Calculated properties

With r²SCAN+rVV10, we obtain for AgGaHg₂Te₄ (I-4, No. 82) a magnetic moment of 0.0 μB/atom.